Calculated properties

[rev-vdW-DF2] NbWMoS6 (P3m1), +3% uniaxial strain along [11-20]: density of states within about 0.2 eV of the Fermi level = 0.304 states/eV per atom
[vdW-DF3-opt2] zirconium monosulfide (P4/nmm, #129), +3% biaxial strain in the (110) plane, other dimensions held: density of states within about 0.2 eV of the Fermi level = 0.734 states/eV per atom, mean Fermi velocity = 4.439 10⁵ m/s, energy relative to the unstrained cell = 28.65 meV/atom, mean in-plane stress, positive in tension = 8.018 GPa
[DFT-PBEsol] barium molybdenum hydride (BaMoH6) (R-3m, #166): density of states within about 0.2 eV of the Fermi level = 0.193 states/eV per atom, spin polarisation near the Fermi level = -8.90 %, largest spin moment on one atom = 1.983 μB
[hybrid DFT (HSE06)] L21 Co2FeGe: density of states within about 0.2 eV of the Fermi level = 0.117 states/eV per atom, spin polarisation near the Fermi level = 99.88 %, shear modulus (Hill average) = 105.5 GPa, Young's modulus (Hill average) = 268.7 GPa, elastic constant C11 = 292.4 GPa, elastic constant C12 = 149.3 GPa